formula & system & method & remark & electron optical effective mass [mₑ] & unscreened plasma frequency [eV] \\
\hline
Zn₂SnO₄ (P₄₁₂₂) with 6.25% Ti substitution for Zn (1.5×10²¹ cm⁻³) & ordered array of neutral impurities, 6 nearest-neighbor O, pure host's r2SCAN lattice, local symmetry 2, spin-orbit coupling neglected & HSE06 on r²SCAN geometries & this method missed its lab check & 0.456 & 2.16 \\